Simulation summary

With DFT-r2SCAN, we obtain for Si₇P₆S₂ in Immm a mass per unit volume of 2.03 g/cm³, a signed distance to the hull of all other phases (positive above) of 36 meV atom⁻¹ and a cohesion energy of 4.19 eV atom⁻¹.